## HfO2 (Pca21), Sr on Hf's site next to Sr on Hf's site, in its lowest form at each charge
r2SCAN results
remark: not checked against measurements
V_rel (q = 0): 27.5 Å3

## Al2Cu (No. 140), unsupported 4.8-nm-thick nanosheet with (110) faces, made, 45 atomic layers, both faces Al-terminated and cut 1.35 Å above the next Al layer, 300 K, current along [001], by projection on atomic spheres
r2SCAN results
fraction of the ballistic conductance carried by layer 13 from the top (Al): 2.0 %
fraction of the ballistic conductance carried by layer 14 from the top (Al): 1.0 %
fraction of the ballistic conductance carried by layer 15 from the top (Cu): 5.0 %
fraction of the ballistic conductance carried by layer 16 from the top (Al): 1.0 %
fraction of the ballistic conductance carried by layer 17 from the top (Al): 2.1 %
fraction of the ballistic conductance carried by layer 18 from the top (Al): 1.0 %

## combined attack of HF and H3O⁺ on a Ge(SiH3)3-OH cluster representing SiGe with Ge–O bond rupture in aqueous medium, 3 further explicit waters, etchant at 1 mol/L, its parts already together, associative path
LC-ωPBE-D3(BJ)/SMD//B3LYP-D4 results
remark: this method missed its lab check; no saddle was found, so a constrained structure stands in for it
Gibbs free energy of the first transition state (Ge-F bond formation and H transfer) relative to the separated reactants at 25 °C: 32.0 kJ/mol

## amorphous ternary oxide containing gallium and zinc in a mole ratio of 5 to 1, O atom (bonded to 2 Ga and 1 Zn; 3.44 Å from the defect) at an O vacancy (charge +2; the missing O was bonded to 2 Ga and 1 Zn; nearest metals Ga at 2.0 Å, Ga at 2.1 Å, Zn at 2.5 Å, Ga at 3.6 Å and Zn at 3.7 Å)
r2SCAN results
remark: such values missed their lab check; a learned potential made the glass
¹⁷O C_Q: 5.63 MHz
asymmetry parameter of the nuclear quadrupole interaction: 0.29